DFT results

crystal; symmetry; method; cell volume per atom [Å3/atom]
Cu2TlInS4; I-4; PBE; 22.5
In2Ga2SSe3; P3m1; PET-OMat-S+D3(BJ) (machine-learned potential); 26.1